Simulation summary

Q: What does HSE06 give for Hf5Zr2C7 [I4/mmm]?
A: The electronic density of states near the Fermi level (within about 0.4 eV) is 0.101 states/eV per atom.

Task: estimate the HSE06 result for a neutral gold antisite on the ruthenium site (Au_Ru) in AuNb₆Ru [Pm3̄] (simulation box of 32 atoms).
Answer: electronic density of states near the Fermi level (within about 0.4 eV) 0.695 states/eV per atom

Q: What does HSE06 give for Pd substituting for Ni in ZrNi4Cu [F-43m] (1 in 16)?
A: The electronic density of states near the Fermi level (within about 0.4 eV) is 0.400 states/eV per atom.

Task: estimate the vdW-DF-cx result for a titanium dopant on a vanadium site (Ti_V) (next to 4 Al, 1 Mn and 9 V) in AlMnV₄ [P4/mmm] (1-in-16 replacement).
Answer: electronic density of states near the Fermi level (within about 0.4 eV) 1.067 states/eV per atom

Q: What does HISS give for the neutral nitrogen interstitial (Nᵢ) in In₃Ir₂Mg₃Pt [P6̄2m] (simulation box of 27 atoms)?
A: The electronic density of states near the Fermi level (within about 0.4 eV) is 0.312 states/eV per atom.

Q: What does r2SCAN+SOC give for AgInNi₂ [P6̄m2]?
A: The electronic density of states near the Fermi level (within about 0.4 eV) is 0.927 states/eV per atom.

Q: What does PBEsol give for GeSc₇SnTe₂ [Cm]?
A: The electronic density of states near the Fermi level (within about 0.4 eV) is 1.076 states/eV per atom and the mixing energy relative to Sc₇Ge₂Te₂ and Sc₇Sn₂Te₂ in the Imm2 structure is 2.404 meV/atom.

Task: estimate the PBEsol result for MoPdV₂ [P4/nmm] (remark: doubtful: the average over energy may be far from the value at the Fermi level itself, and can even change the other way).
Answer: electronic density of states near the Fermi level (within about 0.4 eV) 0.846 states/eV per atom

Task: estimate the HSE06 result for Br substituting for Se in Hf4AlC2Se [P-6m2] (1 in 4).
Answer: electronic density of states near the Fermi level (within about 0.4 eV) 0.205 states/eV per atom

Q: What does BEEF-vdW give for a neutral chromium vacancy defect (v_Cr) in Cr₄Mo [I4/m] (simulation box of 25 atoms) (remark: doubtful: the average over energy may be far from the value at the Fermi level itself, and can even change the other way)?
A: The electronic density of states near the Fermi level (within about 0.4 eV) is 0.844 states/eV per atom.

Task: estimate the HSE03 result for a neutral platinum antisite on the zinc site (Pt_Zn) in Pt₂ScZn [I4/mmm] (simulation box of 32 atoms).
Answer: electronic density of states near the Fermi level (within about 0.4 eV) 0.245 states/eV per atom

Task: estimate the PBEsol result for LaSc2Ni [P4/mmm].
Answer: electronic density of states near the Fermi level (within about 0.4 eV) 1.146 states/eV per atom

Q: What does r2SCAN+SOC give for GaRhZr [P6̄2m] (remark: doubtful: the cell's symmetry or starting geometry may have kept it from a lower structure)?
A: The electronic density of states near the Fermi level (within about 0.4 eV) is 0.530 states/eV per atom.

Q: What does r2SCAN give for a neutral titanium antisite on the niobium site (Ti_Nb) (site 2 of 2) in NbTi [I4/mmm] (simulation box of 32 atoms)?
A: The electronic density of states near the Fermi level (within about 0.4 eV) is 1.529 states/eV per atom.

Q: What does SCAN give for Hg substituting for Al (site 3 of 4) in Ga4Al4N7As [Cm] (25% Hg) (remark: doubtful: the k-mesh, or the interpolation on it, may be too coarse)?
A: The electronic density of states near the Fermi level (within about 0.4 eV) is 0.141 states/eV per atom.

Task: estimate the PBEsol result for Cs substituting for Ba (next to 12 Ag and 6 Au) in Ba2Au5Ag5 [Pmmm] (25% Cs).
Answer: electronic density of states near the Fermi level (within about 0.4 eV) 0.369 states/eV per atom

Q: What does HISS give for Mg substituting for Nb in A15 Nb3Si [Pm-3n] (1 in 24)?
A: The electronic density of states near the Fermi level (within about 0.4 eV) is 0.640 states/eV per atom.

Q: What does PBEsol give for Bi substituting for Co in MnCoGe [P63/mmc] (1 in 12)?
A: The electronic density of states near the Fermi level (within about 0.4 eV) is 0.660 states/eV per atom, the electron spin polarization in an energy window around E_F is 0.60 % and the highest spin magnetic moment among all atomic sites is 2.844 Bohr magnetons.

Task: estimate the PBEsol result for Ag₄Cu₄O₅P [P2/c] (pair arrangement: intermediate).
Answer: electronic density of states near the Fermi level (within about 0.4 eV) 0.325 states/eV per atom and pair interaction energy E_int (negative values indicate attraction) 0.861 eV

Q: What does LDA give for a germanium dopant on a silicon site (Ge_Si) in Au₂Si₂Y [I4/mmm] (1-in-10 replacement)?
A: The electronic density of states near the Fermi level (within about 0.4 eV) is 0.249 states/eV per atom.

Task: estimate the r2SCAN result for AuGa₂MnRh₄ [P4/mmm].
Answer: electronic density of states near the Fermi level (within about 0.4 eV) 0.759 states/eV per atom, electron spin polarization in an energy window around E_F 27.17 % and highest spin magnetic moment among all atomic sites 3.445 Bohr magnetons

Task: estimate the HSE06 result for a neutral Mn vacancy in TaMnIrRh [I-4m2] (32-atom cell).
Answer: electronic density of states near the Fermi level (within about 0.4 eV) 0.451 states/eV per atom, electron spin polarization in an energy window around E_F -2.46 % and highest spin magnetic moment among all atomic sites 4.190 Bohr magnetons

Task: estimate the HSE06 result for a neutral zinc antisite on the gold site (Zn_Au) (next to 1 Zn) in Au₂Ba₆PtZn [R3] (simulation box of 30 atoms).
Answer: electronic density of states near the Fermi level (within about 0.4 eV) 0.704 states/eV per atom

Task: estimate the PBEsol result for Ag₃AuBa₂Sn₄ [C222].
Answer: electronic density of states near the Fermi level (within about 0.4 eV) 0.461 states/eV per atom

Task: estimate the r2SCAN result for an iron dopant on a cobalt site (Fe_Co) (site 1 of 2) in Co₃Ru₃Ta₂ [Pmm2] (1-in-12 replacement) (remark: doubtful: the cells may be in different spin or electronic states, so their differences needn't come from the stated change).
Answer: electronic density of states near the Fermi level (within about 0.4 eV) 0.833 states/eV per atom and total magnetic moment per cell 20.44 Bohr magnetons

Task: estimate the PBEsol result for Cu₂HgSe₂SiTe₂ [Fmm2].
Answer: electronic density of states near the Fermi level (within about 0.4 eV) 0.156 states/eV per atom

Task: estimate the AM05 result for Ta substituting for Zr (15-fold site) in Zr5Ge3 [P63/mcm] (10% Ta).
Answer: electronic density of states near the Fermi level (within about 0.4 eV) 0.610 states/eV per atom

Task: estimate the HSE12s result for a neutral Au vacancy (8-fold site) in Sr2Au3Ga4Bi [P-4m2] (30-atom cell).
Answer: electronic density of states near the Fermi level (within about 0.4 eV) 0.313 states/eV per atom

Task: estimate the HSE06 result for Zr3ZnIn2 [P4/mmm].
Answer: electronic density of states near the Fermi level (within about 0.4 eV) 0.587 states/eV per atom

Q: What does PBEsol give for F substituting for O (site 1 of 2) in Ir2CuO6 [P42/mnm] (1 in 24)?
A: The electronic density of states near the Fermi level (within about 0.4 eV) is 0.678 states/eV per atom.

Task: estimate the PBEsol result for a neutral titanium antisite on the palladium site (Ti_Pd) in PdPtTi [Pnma] (simulation box of 24 atoms).
Answer: electronic density of states near the Fermi level (within about 0.4 eV) 0.748 states/eV per atom

Task: estimate the HSE06 result for Ni₈SbSn₂ [Immm].
Answer: electronic density of states near the Fermi level (within about 0.4 eV) 0.443 states/eV per atom